Simulation summary

Within PBEsol+DMFT, L21 VNi2Ga is found to have a largest lasting moment of a d shell in the paramagnet of 0.411 μB, a largest instantaneous moment of a d shell of 1.928 μB and a mass enhancement of the quasiparticles of 1.450.
Within PBEsol+DMFT, the Pd2P (111) surface in Fm-3m, cubic (9.8 Å film) is found to have a largest lasting moment of a d shell in the paramagnet of 0.025 μB, a largest instantaneous moment of a d shell of 0.807 μB and a mass enhancement of the quasiparticles of 1.037.
V substituting for Hf in C14 HfMn2 in P63/mmc (1 in 12) was studied in PBEsol+DMFT, where its largest lasting moment of a d shell in the paramagnet equals 0.981 μB and its largest instantaneous moment of a d shell equals 2.285 μB.
Within PBEsol+DMFT, the Ta4Mn (110) surface in I4/m, tetragonal (5.1 Å film) is found to have a largest lasting moment of a d shell in the paramagnet of 0.223 μB, a largest instantaneous moment of a d shell of 1.848 μB and a mass enhancement of the quasiparticles of 1.041.
Within PBEsol+DMFT, vanadium replacing Pt in 1T-PtS2 (11.1% V) is found to have a largest lasting moment of a d shell in the paramagnet of 2.697 μB and a largest instantaneous moment of a d shell of 3.001 μB.
Within PBEsol+DMFT, Mo replacing W in Zr2W2C3 in R-3m, rhombohedral (1 in 8) is found to have a largest lasting moment of a d shell in the paramagnet of 0.085 μB and a largest instantaneous moment of a d shell of 1.749 μB.
Within PBEsol+DMFT, Cr substituting for Fe in D019 Fe3Ga in P63/mmc (1 in 18) is found to have a largest lasting moment of a d shell in the paramagnet of 1.498 μB and a largest instantaneous moment of a d shell of 2.209 μB.
the MnFe4Al3 (110) surface in P4/mmm, tetragonal (6.0 Å film) was studied in PBEsol+DMFT, where its largest lasting moment of a d shell in the paramagnet equals 2.216 μB and its largest instantaneous moment of a d shell equals 2.824 μB.
Within PBEsol+DMFT, NbFeIr2 in P4/mmm is found to have a largest lasting moment of a d shell in the paramagnet of 0.851 μB and a largest instantaneous moment of a d shell of 1.968 μB.
La2YNi2B2N3 in I4/mmm, tetragonal was studied in PBEsol+DMFT, where its largest lasting moment of a d shell in the paramagnet equals 0.018 μB, its largest instantaneous moment of a d shell equals 0.759 μB and its mass enhancement of the quasiparticles equals 1.013.
Ta6Mo in R-3m, rhombohedral was studied in PBEsol+DMFT, where its largest lasting moment of a d shell in the paramagnet equals 0.091 μB and its largest instantaneous moment of a d shell equals 1.735 μB.
Within PBEsol+DMFT, Zr2FePt9 in P4/mmm, tetragonal (remark: not the ground state) is found to have a largest lasting moment of a d shell in the paramagnet of 3.050 μB and a largest instantaneous moment of a d shell of 3.155 μB.